Calculated properties

compound	symmetry	case	theory	remark	relative volume change at 17.5% shear strain [%]	relative volume change at 21% shear strain [%]	relative volume change at 24.5% shear strain [%]	relative volume change at 28% shear strain [%]
Si2 Ti1	Cmcm	C49 (a < c < b), (001)/[100] shear system, other stresses relaxed	DFT-r2SCAN	past the first instability in r2SCAN	4.0	5.4	6.9	8.3